MgO (Fm-3m), Na on Mg's site next to interstitial H, charge -1, spin 1/2, about C3v symmetry, nucleus: Na with 1 H at 1.84 Å and 6 O at 2.18 to 2.30 Å, part of the defect, 1.84 Å from the atom with the most spin; DD-PBE0 on HSE06 geometries (remark: this charge is never the stable one; the isotropic part lacks core polarization); ²³Na isotropic hyperfine coupling constant: 2.69 MHz; anisotropic HFCC b for Na-23 (A_parallel = a + 2b): 4.84 MHz
carbon (Fd-3m), Na_C, charge -1, spin 1, about C2v symmetry, nucleus: Na with 12 C at 1.87 to 2.57 Å, part of the defect, 1.87 Å from the atom with the most spin; HSE06 (remark: the isotropic part lacks core polarization); ²³Na isotropic hyperfine coupling constant: -18.5 MHz; anisotropic HFCC b for Na-23 (A_parallel = a + 2b): -17.8 MHz
alpha-aluminum(III) oxide (R-3c), Na_Al, charge 0, spin 1, about C1 symmetry, nucleus: Na with 6 O at 2.04 to 2.24 Å, part of the defect, 2.1 Å from the atom with the most spin; PBEsol on HSE06 geometries (remark: the isotropic part lacks core polarization); ²³Na isotropic hyperfine coupling constant: -4.36 MHz; anisotropic HFCC b for Na-23 (A_parallel = a + 2b): -3.04 MHz